| Formula | Space group | Case | Method | Remark | Result |
|---|---|---|---|---|---|
| quartz (SiO2) | P3_221, trigonal | B_{Si}-S_{O} associate, charge +2, spin 1/2, about C1 symmetry, nucleus: Si with 3 O at 1.58 to 1.60 Å and 1 S at 2.36 Å, 2.36 Å from the atom with the most spin | r²SCAN on HSE06 geometries | - | ∫(ρ↑ − ρ↓) dV over the atom's Voronoi cell -0.004 electrons |
| dangling bond on a Si atom back-bonded to three Si atoms, with S added, near the interface between HfO2 and Si(001) | - | 0.6 Å deep in Si, interface 1, top HfO2/Si(001) interface | HISS | one site in one model; the site was built around H, so may be tight; a lower structure may be missing; the passivant also bonds to other atoms; a nearby site is lower; a lower state of another sort isn't counted; its depth differs with its charge; not checked against measurements | energy released on binding a free S atom, with the defect in charge state -1 both before and after 3.56 eV |
| the reaction AlFI3* → AlI3* + F* on Al-terminated D023-ZrAl3(110) | - | - | r²SCAN+rVV10//rev-vdW-DF2 | the same calculation in rev-vdW-DF2 missed its lab check; DFT didn't follow the whole path | Ea from the adsorbed reactant 0.81 eV |
| 4H-SiC | P6_3mc, hexagonal | Mg_{Si}-Vac_{Si} associate, kk configuration on Si sites, total magnetic moment 0 μ_B for q = 0 and 1 μ_B for q = -1, metastable configuration for q = 0 | HISS + one-dimensional multiphonon theory with HSE06 coupling | the same atoms are lower as another defect; may be a broken-symmetry spin state; from an extrapolated curve; near or past the s-wave limit, so it only shows fast capture; depends on where the coupling is taken; such values missed their lab check badly, and real capture can be far faster | direct NMP hole capture cross section, 300 K, charge state -1 9.2e-14 cm² |
| Mo2C | Pbcn, orthorhombic | lithium diffusion by exchange with a vacancy, Mo-site substitution plus Mo vacancy, a < c < b cell convention, element-rich limits at the elemental phases or spontaneous vacancy onset, ignoring other compounds | PBEsol on r²SCAN geometries | the same calculation in r2SCAN missed its lab check; diffusion in real samples may be far faster | Mo-rich activation energy for diffusion via equilibrium vacancies 5.63 eV; C-rich activation energy for diffusion via equilibrium vacancies 5.33 eV |
| aminated monoclinic HfO2(001), with 3.8 bridging NH2 and 3.8 bridging OH per nm² | - | Sn atom (in C8H25N4Sn; bonded to 4 N, and to N of the surface) of reacted Sn(NMe2)4 (turned into C8H25N4Sn (with H from the slab, on Hf and N)), coverage 0.95 per nm² | HSE06 ΔSCF on r²SCAN+rVV10 geometries | its lab check passed, but had no case like this; the surface is metastable, as it has a lower form; its calibration, in a metal, may not carry over; other products may be lower | Sn 3d5/2 binding energy (referenced to the vacuum level of the adsorbate-free surface, calibrated to one measured line) 490.79 eV |
| gas-phase ligand exchange Sn(N(CH3)2)4 + Zn(C2H5)2 → Sn(N(CH3)2)3(C2H5) + Zn(N(CH3)2)(C2H5) | - | - | transition-state theory with Eckart tunneling on PBE0-D3(BJ)//ωB97X-D3(BJ) | not checked against measurements; overstated, as the saddle lies below the reactants | log10 rate constant (cm3 molecule-1 s-1, 100 °C, high-P limit) -15.9; log10 rate constant (cm3 molecule-1 s-1, 200 °C, high-P limit) -16.0; log10 rate constant (cm3 molecule-1 s-1, 300 °C, high-P limit) -16.0; log10 rate constant (cm3 molecule-1 s-1, 400 °C, high-P limit) -16.0 |
| fluorinated alpha-Al2O3(0001), 10.2 F/nm² | - | reaction Al* + 3 F* + HCl(g) → Al vacancy + AlF2Cl(g) + HF(g) at a top Al atom (originally bonded to 3 F and 3 O), surface: rebuilt, cell area: 1.37 nm² | rev-vdW-DF2//r²SCAN+rVV10 | r2SCAN+rVV10 missed its lab check on which materials etch; the surface has many rebuilt forms, and lower ones may exist | total reaction energy per atom removed 4.31 eV |
| As vacancy near the interface of In0.5Al0.5As strained in-plane to the In0.5Ga0.5As(001) lattice | - | 9.5 Å from interface 2 on the In0.5Ga0.5As side, at a site with 2 Ga and 2 In nearest neighbours | DFT-HSE06 | one site in one model; one charge is only metastable; this method missed its lab check; includes rebonding | mass-weighted displacement ΔQ between charge states +3 and +1 18.0 amu^½ Å |
| bare tetragonal SrTiO3(001), SrO-ended | - | ordered monolayer of the amine C10H6F17N (R-NH2 → RNH2*, R = 1H,1H,2H,2H-perfluorodecyl), 2.2 molecules/nm², 2 per cell | BEEF-vdW on rev-vdW-DF2 geometries | this kind of calculation missed its lab check; such changes were mostly too negative | Φ_coated − Φ_uncoated (step in E_vac at zero band bending) -0.26 eV |
| iron cluster containing 3 atoms, supported on silver(111) | - | lowest-lying isomer found, unreacted with the support | RPBE | the same calculation in r2SCAN+rVV10 missed its lab check | −E_form per atom of the adsorbed cluster, relative to isolated adatoms (positive = stable) 0.78 eV; energy required to detach a single atom from the cluster onto the bare surface as an isolated adatom 1.48 eV; energy per atom relative to the bulk metal 1.69 eV; Eb = (E_slab + n E_atom − E_cluster/slab)/n 2.58 eV |
| non-crystalline In–Ga–Zn oxide with [In]:[Ga]:[Zn] = 2:1:3 | - | O atom (of a hydroxyl; neighbours Ga at 2.02 Å (which has 6 O), Zn at 2.08 Å (4 O); H at 0.987 Å; 0.99 Å from the defect) at interstitial H (charge +1; as a hydroxyl; nearest metals Zn at 2.3 Å, Ga at 2.5 Å, Ga at 2.6 Å, In at 2.6 Å and In at 2.9 Å) | r²SCAN with a full core hole | such values missed their lab check; a learned potential made the glass | oxygen K-edge absorption threshold shift ΔE relative to the same atom in the absence of the defect 1.32 eV; ΔE_centroid (O K-edge XAS, relative to the same atom without the defect) 0.39 eV |
| Ni | Fm-3m, cubic | I–vacancy complex, ferromagnetic host with equilibrated vacancies, in 1 bar HI + 1 bar H2, compound phases excluded | RPBE | not checked against measurements | log10 of the equilibrium concentration of dissolved I in atoms per host atom at 100 °C -43.1; log10 of the equilibrium concentration of dissolved I in atoms per host atom at 400 °C -26.2; log10 of the equilibrium concentration of dissolved I in atoms per host atom at 800 °C -18.2 |
| reaction Ru(CH2CHCH2)2(cod)(g) + 4 chd(g) → Ru(s) + 4 cyclo[CH2CH2CH2CH2CHCH](g) + 7/3 C6H6(g) | - | chd: 1,3-cyclohexadiene, cod: 1,5-cyclooctadiene | optB88-vdW//rev-vdW-DF2 | this method missed its lab check, putting depositions too far uphill | electronic reaction energy ΔEr -5.01 eV; Gibbs free energy change at 200 °C for gaseous reactants and products each at 1 bar -5.85 eV; Gibbs free energy change at 300 °C for gaseous reactants and products each at 1 bar -6.03 eV; Gibbs free energy change at 400 °C for gaseous reactants and products each at 1 bar -6.21 eV |
| amorphous Nb2O5 | - | one triplet O2 molecule, at one cell's lowest site, centred 1.17 Å from the nearest atom of the undisturbed glass, closest contact O to O 2.67 Å | PBE0-D3(BJ) on r²SCAN+rVV10 geometries | not checked against measurements; a learned potential made the glass; bonds of the glass change; the search can miss sites where the gas takes an electron or reacts; counted from a lower form of the glass | dissolution energy (referenced to the free gas, negative if favorable) 0.11 eV |
| germanium dangling bond with two Si back-bonds and one Ge back-bond near the SiO2/Si0.75Ge0.25(001) interface, Si0.75Ge0.25 relaxed | - | 0.9 Å into the Si0.75Ge0.25 from interface 1, total charge 0, reaction: Ge• + HCl → Ge-Cl + H | r²SCAN+rVV10 | one path at one site in one model; the released atom ends up bonded, not free; an end point may not be fully relaxed; more than one step, with one saddle converged; the path dips below its end; the products have a lower arrangement; not checked against measurements | reverse energy barrier 0.46 eV |
| hafnon (HfSiO4) | - | F_{O}-N_{O} associate, charge -1, spin 1/2, about Cs symmetry, nucleus: F with 2 Hf at 2.04 to 2.29 Å, part of the defect, 2.57 Å from the atom with the most spin | PBEsol on HSE06 geometries | this charge is never the stable one; in a test radical the isotropic part was over 25% off the all-electron value | isotropic ¹⁹F hyperfine coupling constant -2.98 MHz; axial component b of the fluorine-19 hyperfine interaction (A∥ = a_iso + 2b) 0.93 MHz |
| lone V adatom on F/Si(111) with every first-layer Si atom bearing one F | - | - | DFT-PBEsol | the same calculation in r2SCAN+rVV10 missed its lab check on metal adatoms; an idealized termination | adatom binding energy relative to the free atom (negative = bound) -2.667 eV |
| Ni(acac)2 adsorbed on Ni/Si-terminated NiSi(111) precovered with 2.6 N(CH3)2 per nm² | - | 1.54 nm² cell, acac: acetylacetonate | r²SCAN+rVV10//rev-vdW-DF2 | the same calculation in rev-vdW-DF2 missed its lab check on clean surfaces; the layer rearranges into a higher form than its reference, and a lower one may exist; an adsorbed state may be short-lived | chemisorption or physisorption energy (negative if bound) -1.30 eV; coverage-induced change in adsorption energy from the clean surface (positive if weaker) 1.56 eV |
| BN | F-43m, cubic | Mg_{B}-Vac_{N} associate, charge 0, atom: Mg with 3 N at 1.91 Å and 3 B at 2.36 Å, part of the defect | r²SCAN ΔSCF | such values missed their lab check, which had only other elements; the frozen core may make Mg's shifts 10 to 20% too large | Mg 2p XPS chemical shift vs. Mg on the B site (q = -1) 1.47 eV; Mg 2p BE shift due to initial-state effects, relative to the Mg-on-B defect at q = -1 1.60 eV; final-state contribution to the Mg 2p core-level shift relative to Mg on the B site in charge state -1 -0.13 eV |
| Ge-substituted α-Ga2O3 (R-3c, 1.56% Ge on the Ga site, 6.5×10²⁰ cm⁻³) | - | periodic dopants in charge state q = 0, undoped lattice parameters from r2SCAN | DFT-r2SCAN | not checked against measurements | SOC-induced change in EF − E_CBM (undoped host, rigid-band approximation, same electron concentration) 0.000 eV |
| elementary step MoO2* → MoO* + O* on C-covered Mo(110) with 7.1 preadsorbed C atoms per nm² | - | slab area 1.12 × 10⁻¹⁴ cm² per cell | rev-vdW-DF2 | this method missed its lab check on clean surfaces' barriers; the layer has a lower arrangement that the search missed; the surface itself rearranges; the search may have missed a lower arrangement of the layer; may include a further rebuilding of the surface; the clean surface's value is doubtful | change in apparent activation energy relative to the clean surface, both measured from the gas phase -0.03 eV |
| the reaction Co(acac)3* → Co(CH3C(O)CC(CH3)O)(acac)2* + H* on Co/Si-terminated CoSi2(110) | - | acac: acetylacetonate | rev-vdW-DF2 | this method missed its lab check | Ea from the adsorbed reactant 0.71 eV; Ea,app (from the gas-phase reactant) -1.24 eV |
| substrate-free alpha-Al2O3 film (R-3c corundum) with (0001) orientation and 7 layers of cations | - | hkl for a, b, c = 4.8, 4.8, 13.0 Å, (2×2) lateral supercell, no adsorbates, 1 Sc_Al in each 78 Å² surface cell, dopants mid-film | r²SCAN+rVV10 | not checked against measurements | mean Δ bond vector, doped vs undoped, cation layer 1 from the surface, symmetrized over both faces 0.01 Å; mean Δ bond vector, doped vs undoped, cation layer 2 from the surface, symmetrized over both faces 0.01 Å; mean Δ bond vector, doped vs undoped, cation layer 3 from the surface, symmetrized over both faces 0.03 Å; mean Δ bond vector, doped vs undoped, cation layer 4 from the surface, symmetrized over both faces 0.05 Å |